First-principles data

With r2SCAN+D3(BJ), we obtain for Ga2In4SSe5 (P3m1, no. 156) (under uniaxial strain of -1.2% in the [1-100] direction) an average electron effective mass of 0.14 m₀.
With DFT (r2SCAN), we obtain for AsInS2 (R3m, no. 160) an average electron effective mass of 0.37 m₀.
Calculations on C10H2I2O2S2 (P2_1/c, no. 14) (P = 4.5 GPa) with r2SCAN+D3(BJ) (remark: doubtful) yield an average electron effective mass of 2.64 m₀.
With DFT (r2SCAN), we obtain for BiCs3CuRb2Sb (R3m, no. 160) an average electron effective mass of 0.20 m₀.
With DFT-PBEsol, we obtain for Br3CdIn (Pnma, no. 62) (remark: doubtful) an average electron effective mass of 0.71 m₀.
With hybrid DFT (HSE06), we obtain for Li3NbSeTe3 (R3m, no. 160) an average electron effective mass of 1.35 m₀.
With MS2, we obtain for Cs2H6Si (Fm-3m, no. 225) (under uniaxial strain of -2% in the [001] direction) an average electron effective mass of 0.45 m₀.
Calculations on O3SnTi (R-3c, no. 167) with TASK (remark: doubtful) yield an average electron effective mass of 0.80 m₀.
Calculations on Ba2F2Li2STe (P4mm, no. 99) with DFT (r2SCAN) yield an average electron effective mass of 0.57 m₀.
Calculations on Cd3S4Zn (P-43m, no. 215) with PBEsol+D3 yield an average electron effective mass of 0.12 m₀.
Calculations on Al2O6SnSr (P-3m1, no. 164) with DFT (LDA) yield an average electron effective mass of 0.37 m₀.
With mBJ, we obtain for Ge2O8SiSn (Cmmm, no. 65) (+1.6% [010] uniaxial strain, lateral dimensions fixed) an average electron effective mass of 0.32 m₀.
Calculations on Ba3ZnP2O (P4/mmm) (at 4.5 GPa) with DFT (r2SCAN) (remark: doubtful) yield an average electron effective mass of 0.43 m₀.
Calculations on Mo2Se8Zr (P-3m1, no. 164) with DFT (LDA) (remark: doubtful: the gap is so narrow that the bands may be inverted) yield an average electron effective mass of 0.76 m₀.
With DFT (r2SCAN), we obtain for BeCd2HgMg2S6 (Pm, no. 6) an average electron effective mass of 0.23 m₀.
Calculations on BrOSb (P4/nmm, no. 129) with LDA (VWN) yield an average electron effective mass of 0.35 m₀.
With rVV10, we obtain for Cu3ScAl2Se6 (C2) an average electron effective mass of 0.45 m₀.
With r2SCAN+rVV10, we obtain for MgPb4S3Se2 (I4mm, no. 107) an average electron effective mass of 0.27 m₀.
With DFT (r2SCAN), we obtain for BaLi2Nb2O7 (I4/mmm, no. 139) (using the Li2SrNb2O7 cell parameters) an average electron effective mass of 0.44 m₀.
Calculations on SbAsTe3 (P21/m) with optB88-vdW yield an average electron effective mass of 0.10 m₀.
With DFT-PBEsol, we obtain for Sr2CN2H2 (P-3m1) an average electron effective mass of 0.81 m₀.
With DFT (LDA), we obtain for MoSeTe (Cm, no. 8) (-1.5% (100) biaxial strain) (remark: doubtful) an average electron effective mass of 0.47 m₀.
With r2SCAN+SOC, we obtain for Hg2S6SnZn3 (P1, no. 1) an average electron effective mass of 0.32 m₀.
With r2SCAN+D3(BJ), we obtain for AlGa3Se3Te (P3m1, no. 156) an average electron effective mass of 0.19 m₀.